With HSE06, we obtain for ZnInAlO<sub>4</sub> [#63] a magnetization M of 0.00 μ_B/atom.
With r2SCAN, we obtain for BaZn<sub>2</sub>Sb<sub>2</sub> [#62] a magnetization M of 0.00 μ_B/atom.
With PBEsol, we obtain for Ca<sub>3</sub>Ni<sub>2</sub>Sn<sub>7</sub> [#65] a magnetization M of 0.00 μ_B/atom.
With r2SCAN+rVV10, we obtain for Sc<sub>4</sub>SbS<sub>2</sub> [#63] a magnetization M of 0.00 μ_B/atom.